DFT results

| compound | symmetry | system | functional | remark | result |
|---|---|---|---|---|---|
| Zn2MgSe3 | P3m1 | at the lattice parameters of MgZn2S3 | PBEsol | - | directional harmonic mean hole mass ⟨1/m_h*⟩⁻¹ 0.370 m0 |
| ordered Sn0.5Si0.5O2 | P2_1/c | [100] axis strained uniaxially by +1% | LDA | - | directional harmonic mean hole mass ⟨1/m_h*⟩⁻¹ 1.458 m0; E_strain 0.727 meV/atom; σ (uniaxial, tension positive) 2.396 GPa |
| ordered Cs0.75Rb0.25Cl | Cmmm | - | RPBE | doubtful | directional harmonic mean hole mass ⟨1/m_h*⟩⁻¹ 1.711 m0 |
| V2O5 | C2/c | at the lattice parameters of Nb2O5 | LDA | - | directional harmonic mean hole mass ⟨1/m_h*⟩⁻¹ 2.188 m0 |
| MoSSe | - | sheet | rSCAN | - | directional harmonic mean hole mass ⟨1/m_h*⟩⁻¹ 3.695 m0 |
| BN | P6_3/mmc | biaxially strained by +3.6% in the (0001) plane | non-SCC DFTB+LJ (tight binding) | doubtful | directional harmonic mean hole mass ⟨1/m_h*⟩⁻¹ 1.125 m0 |
| InNaGeS4 | P6_3 | at p = 8 GPa | PBE | doubtful | directional harmonic mean hole mass ⟨1/m_h*⟩⁻¹ 1.199 m0 |
| cubic PbZrO3 | Pm-3m | - | LDA | doubtful | directional harmonic mean hole mass ⟨1/m_h*⟩⁻¹ 0.448 m0 |
| TiHfPb2O6 | P4/mmm | at p = 3 GPa | optB86b-vdW | - | directional harmonic mean hole mass ⟨1/m_h*⟩⁻¹ 0.440 m0 |
| SnZrGe4Si2O16 | Cm | [001] axis strained uniaxially by -1.6% | r2SCAN | - | directional harmonic mean hole mass ⟨1/m_h*⟩⁻¹ 1.476 m0; E_strain 2.697 meV/atom; σ (uniaxial, tension positive) -5.120 GPa |
| GeSi2O6 | C2 | [001] axis strained uniaxially by -0.75% | PBEsol | doubtful | directional harmonic mean hole mass ⟨1/m_h*⟩⁻¹ 3.349 m0 |
| ScLuAl2O6 | P21/c | - | PBEsol | - | directional harmonic mean hole mass ⟨1/m_h*⟩⁻¹ 1.200 m0 |
| ZnLiPO4 | I-4 | [001] axis strained uniaxially by +2% | PBEsol | - | directional harmonic mean hole mass ⟨1/m_h*⟩⁻¹ 2.715 m0; E_strain 0.590 meV/atom; σ (uniaxial, tension positive) 0.886 GPa |
| ZrSi2N4 | R3m | - | rev-vdW-DF2 | doubtful | directional harmonic mean hole mass ⟨1/m_h*⟩⁻¹ 0.945 m0 |
| defect chalcopyrite HgGa2Se4 | I-4 | +2% biaxial strain in the (001) plane, other dimensions held | r2SCAN | - | directional harmonic mean hole mass ⟨1/m_h*⟩⁻¹ 0.326 m0; E_strain 4.591 meV/atom; avg. in-plane stress (+ = tension) 1.457 GPa |
| ordered W0.5Mo0.5O3 | - | 2D form, uniaxial strain ε_xx = +1.5%, x ∥ shortest lattice vector | revTPSS | - | directional harmonic mean hole mass ⟨1/m_h*⟩⁻¹ 1.175 m0 |
| SnWO5 | Pm | - | LDA | doubtful: the gap is so narrow that the bands may be inverted | directional harmonic mean hole mass ⟨1/m_h*⟩⁻¹ 1.944 m0 |
| Ba2HfPbO6 | P4/mmm | +0.75% biaxial strain in the (001) plane | SCAN | doubtful | directional harmonic mean hole mass ⟨1/m_h*⟩⁻¹ 1.560 m0 |
| LiGaIr4O8 | F-43m | - | PBE | doubtful: the gap is so narrow that the bands may be inverted | directional harmonic mean hole mass ⟨1/m_h*⟩⁻¹ 2.636 m0 |
| InPb2VO6 | Amm2 | - | LDA | - | directional harmonic mean hole mass ⟨1/m_h*⟩⁻¹ 0.581 m0 |
| Zn3P2O8 | C2/c | +2.4% uniaxial strain along [001] | PBE | doubtful | directional harmonic mean hole mass ⟨1/m_h*⟩⁻¹ 3.402 m0 |
| Ti2SrBaO6 | I4mm | [100] axis strained uniaxially by +1% | PBEsol | doubtful | directional harmonic mean hole mass ⟨1/m_h*⟩⁻¹ 1.116 m0 |
| Ga6Se5S | Cm | - | r2SCAN+rVV10 | - | directional harmonic mean hole mass ⟨1/m_h*⟩⁻¹ 0.283 m0 |
| ZnSnO2 | P4mm | - | optB88-vdW | doubtful | directional harmonic mean hole mass ⟨1/m_h*⟩⁻¹ 1.119 m0 |
| ZnK4AsP | R3m | [11-20] axis strained uniaxially by +1.5% | PBEsol | doubtful | directional harmonic mean hole mass ⟨1/m_h*⟩⁻¹ 2.190 m0 |
| Au2K2I3Cl3 | Fmm2 | - | PBE | - | directional harmonic mean hole mass ⟨1/m_h*⟩⁻¹ 0.175 m0 |
| Ge3C5 | P-43m | - | LAK | - | directional harmonic mean hole mass ⟨1/m_h*⟩⁻¹ 0.405 m0 |
| KHF2 | I4/mcm | under uniaxial strain of +1.5% in the [100] direction, other dimensions fixed | r2SCAN | doubtful | directional harmonic mean hole mass ⟨1/m_h*⟩⁻¹ 4.757 m0 |
| ordered Ga0.6Al0.4Sb | C2 | - | PBEsol | - | directional harmonic mean hole mass ⟨1/m_h*⟩⁻¹ 0.082 m0 |
| CPH6F | - | 2D form | TPSS | - | directional harmonic mean hole mass ⟨1/m_h*⟩⁻¹ 3.145 m0 |
| ZnCdSi2O6 | C2/c | - | PBEsol | doubtful | directional harmonic mean hole mass ⟨1/m_h*⟩⁻¹ 2.552 m0 |
| ordered Ge0.5Si2.5N4 | I-4 | - | GFN1-xTB (tight binding) | doubtful | directional harmonic mean hole mass ⟨1/m_h*⟩⁻¹ 2.355 m0 |